First-principles data

Calculations on AlIn4NSb4 (space group R3m) with DFT-PBEsol yield a ΔH_f of 0.1 eV/atom. With rVV10, we obtain for AgCa4As (space group P2/m) an average distance from the Ca site to its 3 nearest neighbors of 2.984 angstrom. With r²SCANh, we obtain for Hg2SiSe2S2 (space group P1) a calculated bandgap of 1.9 eV. With DFT-HSE06, we obtain for In2Pd3 (space group I4/mmm) (on the lattice of Pd3Al2) (remark: without LO-TO splitting) a maximum zone-center phonon frequency (no LO-TO splitting) of 237 1/cm.